{"formula": "cubic perovskite BaNbO₃", "xc": "CHGNet 0.3.0 (machine-learned potential)", "bulk modulus [GPa]": 139}
{"formula": "trigonal ordered WS₁.₂₅Se₀.₇₅", "sg": "P3m1, #156", "xc": "PBE", "mean electron mass [m_e]": 0.54}
{"formula": "CuAu-I ordered In₀.₅Ga₀.₅As", "xc": "LDA", "shear modulus (Hill average) [GPa]": 33.82, "Young's modulus (Hill average) [GPa]": 86.82, "elastic constant C11 [GPa]": 116.8, "elastic constant C12 [GPa]": 31.97, "elastic constant C13 [GPa]": 51.53, "elastic constant C33 [GPa]": 98.11}
{"formula": "GaBN2", "sg": "R3m", "xc": "LDA", "computed band gap [eV]": 2.84}